Computed values

| Formula | Case | Functional | Remark | Result |
|---|---|---|---|---|
| intermediate of the gas-phase ligand exchange Ni(tmeda)Cl2 + AlH(CH3)2 → NiH(tmeda)Cl + Al(CH3)2Cl | triplet, with both the old and the new bonds; tmeda: tetramethylethylenediamine | ωB97X-D3(BJ) | - | d(Ni–Cl) for the bond broken by the reaction 2.53 Å; Mayer bond order (MBO) of the Ni–Cl bond cleaved during the reaction 0.35; d(Al–H) for the bond broken by the reaction 1.71 Å; Mayer bond order (MBO) of the Al–H bond cleaved during the reaction 0.46; Ni–H distance (bond formed in the reaction) 1.68 Å; Mayer bond order for the nickel–hydrogen bond established in the course of the reaction 0.47 |
| adsorbate layer of NH3 on TaSi2(10-12) with Si termination | 1.53 nm² surface supercell | rev-vdW-DF2 | not checked against measurements | coverage-averaged adsorption energy at 0.7/nm², per adsorbate, negative when stable -0.89 eV; coverage-averaged adsorption energy at 2.6/nm², per adsorbate, negative when stable -0.70 eV; coverage-averaged adsorption energy at 3.9/nm², per adsorbate, negative when stable -0.59 eV; coverage-averaged adsorption energy at 4.6/nm², per adsorbate, negative when stable -0.52 eV; coverage-averaged adsorption energy at 5.2/nm², per adsorbate, negative when stable -0.45 eV |